Simulation summary

HgGa2Si6Se2 (space group P-3m1) by HSE06 hybrid DFT → complexity factor of the electrons in HSE06 12.3, electron mass in HSE06, in the lightest direction 0.24 mₑ, electron mass in HSE06, in the heaviest direction 5.27 mₑ, least vertical distance from the electrons' band to the next, near its edge, in HSE06 0.06 eV, assured complexity factor of the electrons in HSE06 12.3, assured density-of-states mass of the electrons in HSE06 1.86 mₑ
Sc4C3 (space group I-43d) by HSE06 hybrid DFT → complexity factor of the electrons in HSE06 4.1, electron mass in HSE06, in the lightest direction 0.37 mₑ, electron mass in HSE06, in the heaviest direction 0.37 mₑ, least vertical distance from the electrons' band to the next, near its edge, in HSE06 0.00 eV, assured complexity factor of the electrons in HSE06 4.1, assured density-of-states mass of the electrons in HSE06 0.94 mₑ